DFT results

Within optB88-vdW//rev-vdW-DF2, SiH3 on Ni-terminated δ-Ni2Si(100), axes b < a < c (remark: the same calculation in rev-vdW-DF2 missed its lab check) is found to have an E_form using SiH4 gas and H2 gas as references of -1.64 eV.
Ti(CH3)CpCl2 adsorbed on Al-terminated γ-TiAl(110) was studied in r2SCAN+rVV10//rev-vdW-DF2 (remark: the same calculation in rev-vdW-DF2 missed its lab check; the slab's lower magnetic state isn't used), where its formation energy w.r.t. Ti(s) + CH4(g) + HCl(g) + H2(g) equals 2.29 eV.
AlI2 adsorbed on Al/Rh-terminated RhAl(110) was studied in RPBE//rev-vdW-DF2 (remark: the same calculation in rev-vdW-DF2 missed its lab check; a pose with a barely broken bond is lower; some starts fell apart, so it may be short-lived), where its reaction energy of formation from solid aluminum, gaseous HI and gaseous H2 equals -3.27 eV.
N-doped amorphous In-Zn-O (one N_O, In:Zn = 1:1) (at an O site originally bonded to Zn at 1.93 Å, In at 2.11 Å, In at 2.13 Å, In at 2.62 Å, Fermi level at the conduction band minimum, against ½N2 and ½O2) was studied in DD-PBE0 (remark: a learned potential made the glass; not checked against measurements, and a related check on crystals missed; a single hole may be bound too weakly; one site in one model), where its formation energy of the defect in the 0 charge state equals 4.64 eV.
Within optB88-vdW//rev-vdW-DF2, CH3C(C)C(CH2)O_ads on ruthenium (0001) (remark: the same calculation in rev-vdW-DF2 missed its lab check) is found to have a ΔEf (vs. CH4(g), H2O(g), H2(g)) of 3.86 eV.
Within r²SCAN, Ir di-vacancy in cubic Ir (Fm-3m, #225) (remark: this method missed its lab check on diffusion in compounds, but not in pure metals) is found to have a formation energy of 3.27 eV.
surface-bound CH3C(CH2)(CH3)N on silicon-terminated tetragonal MoSi2(112) was studied in RPBE//rev-vdW-DF2 (remark: the same calculation in rev-vdW-DF2 missed its lab check; the surface itself rearranges), where its ΔEf (vs. CH4(g), NH3(g), H2(g)) equals 3.68 eV.
Co(CO)2(NO)/CoAl(110) with mixed Al/Co termination was studied in r2SCAN+rVV10//rev-vdW-DF2 (remark: the same calculation in rev-vdW-DF2 missed its lab check; the slab's lower magnetic state isn't used), where its formation energy (reference states: Co(s), CH4(g), H2O(g), NH3(g), H2(g)) equals 4.74 eV.
interstitial O in amorphous In2O3 (at a site where it rests at charge 0 as a peroxide ion, with O bonded to In at 2.13 Å, and O bonded to In at 2.11 Å, In at 2.17 Å, Fermi level at the conduction band minimum, against ½O2) was studied in HSE (remark: a learned potential made the glass; not checked against measurements, and a related check on crystals missed; a single hole may be bound too weakly; one site in one model; includes a lasting rearrangement of the glass), where its formation energy of the defect in the -1 charge state equals 0.75 eV.
V_O near the a-HfO2/a-In3GaZn2O8 interface (1.1 Å into the amorphous HfO2 from interface 1, at a site bonded to 2 Hf + 1 Zn, Fermi level at the VBM of amorphous In3GaZn2O8, against O2 molecules) was studied in HSE (remark: one site in one model; not checked against measurements), where its formation energy, charge state 0 equals 4.79 eV.
SiHCH2CHCH2 adsorbed on Co/Si-terminated CoSi(100) was studied in optB88-vdW//rev-vdW-DF2 (remark: the same calculation in rev-vdW-DF2 missed its lab check), where its ΔEf (vs. CH4(g), SiH4(g), H2(g)) equals 1.24 eV.
F on O's site in amorphous In-Zn oxide (In:Zn = 1:2) (at an O site originally bonded to Zn at 1.86 Å, Zn at 1.90 Å, Zn at 1.90 Å, Fermi level at the conduction band minimum, against ½F2 and ½O2) was studied in HSE06 (relaxed in HSE06) (remark: a learned potential made the glass; not checked against measurements; one site in one model), where its formation energy of the defect in the +1 charge state equals -1.33 eV and its formation energy of the defect in the -1 charge state equals 0.97 eV.
CH3C(CH3)NC(CH3)NC(CH2)CH2 adsorbed on Cu(111) was studied in optB88-vdW//rev-vdW-DF2 (remark: the same calculation in rev-vdW-DF2 missed its lab check), where its ΔEf (vs. CH4(g), NH3(g), H2(g)) equals 8.13 eV.
Within r²SCAN, F_O in a-InGaZnO4 (at an O site originally bonded to Ga at 1.81 Å, Zn at 2.00 Å, In at 2.10 Å, Fermi level at the conduction band minimum, against ½F2 and ½O2) (remark: a learned potential made the glass; not checked against measurements; one site in one model) is found to have a formation energy of the defect in the +1 charge state of -1.03 eV.
Within rev-vdW-DF2, CF3_ads on tungsten (110) (remark: this method missed its lab check; some starts fell apart, so it may be short-lived) is found to have a ΔEf (vs. HF(g), CH4(g), H2(g)) of 1.87 eV.
the O-site N dopant in amorphous InGaZnO (In/Ga/Zn = 4/1/1) (at an O site originally bonded to Ga at 1.85 Å, Ga at 1.87 Å, In at 2.13 Å, Fermi level at the conduction band minimum, against ½N2 and ½O2) was studied in DD-PBE0 (remark: a learned potential made the glass; not checked against measurements, and a related check on crystals missed; one site in one model), where its formation energy of the defect in the +1 charge state equals 5.95 eV and its formation energy of the defect in the -1 charge state equals 3.97 eV.
Zn-on-Hf substitutional defect near the amorphous HfO2/amorphous InGaZn4O7 heterointerface (4.7 Å into the amorphous HfO2 from interface 1, at a site bonded to 7 O, Fermi level at the VBM of amorphous InGaZn4O7, against hcp Zn and hcp Hf) was studied in r²SCAN (remark: one site in one model; not checked against measurements), where its formation energy, charge state 0 equals 8.79 eV.
Mo(PhEt) adsorbed on Mo(321) (PhEt: ethylbenzene) was studied in r2SCAN+rVV10//rev-vdW-DF2 (remark: the same calculation in rev-vdW-DF2 missed its lab check), where its reaction energy of formation from solid molybdenum, gaseous CH4 and gaseous H2 equals 5.95 eV.
self-trapped holes (a peroxide at charge +2) in amorphous In-Ga-Zn oxide (In:Ga:Zn = 10:1:1) (on atoms within a few Å of an O site at the top of the valence band, originally bonded to Ga at 1.89 Å, In at 2.10 Å, In at 2.25 Å, In at 2.38 Å, Fermi level at the conduction band minimum, against the perfect film) was studied in HSE06 (relaxed in HSE06) (remark: a learned potential made the glass; not checked against measurements, and a related check on crystals missed; one site in one model), where its formation energy of the defect in the +1 charge state equals 1.58 eV.
Within rev-vdW-DF2, SiH2CH3/NiSi(111) with mixed Ni/Si termination (remark: this method missed its lab check) is found to have a ΔEf (vs. CH4(g), SiH4(g), H2(g)) of -0.72 eV.
N on O's site in amorphous In-Ga-Zn oxide (In:Ga:Zn = 1:4:1) (at an O site originally bonded to Ga at 1.80 Å, Ga at 1.81 Å, Ga at 2.03 Å, Fermi level at the conduction band minimum, against ½N2 and ½O2) was studied in r²SCAN (remark: a learned potential made the glass; not checked against measurements, and a related check on crystals missed; one site in one model; includes a lasting rearrangement of the glass), where its formation energy of the defect in the +1 charge state equals 5.28 eV.
Within HISS, interstitial O atom in the vicinity of the a-Al2O3/a-InGaZnO4 interface (1.5 Å into the amorphous InGaZnO4 from interface 1, bonded to 1 O at charge +2, bonded to 1 Al + 1 Ga at charge -2, Fermi level at the VBM of amorphous InGaZnO4, against O2 molecules) (remark: one site in one model; includes a wider rearrangement of the stack; the defect moves or rebonds away from this site; not converged with the cell's size; its depth differs with its charge; not checked against measurements) is found to have a formation energy, charge state -2 of 4.39 eV.
interstitial N2 in a-Ga2O3 (at a site beside a void where it rests at charge 0 as an N2 molecule, with N bonded to no metal, and N bonded to no metal, Fermi level at the conduction band minimum, against N2 gas) was studied in r²SCAN (remark: a learned potential made the glass; not checked against measurements; without dispersion; one site in one model), where its formation energy of the defect in the 0 charge state equals 0.84 eV.
Within HSE06 (relaxed in HSE06), interstitial O in amorphous In-Ga-Zn-O with an In:Ga:Zn atomic ratio of 3:2:1 (at a site where it rests at charge 0 as a peroxide ion, with O bonded to Ga at 1.86 Å, In at 2.18 Å, and O bonded to Ga at 2.16 Å, In at 2.17 Å, Fermi level at the conduction band minimum, against ½O2) (remark: a learned potential made the glass; not checked against measurements, and a related check on crystals missed; one site in one model; includes a lasting rearrangement of the glass) is found to have a formation energy of the defect in the -1 charge state of 0.38 eV.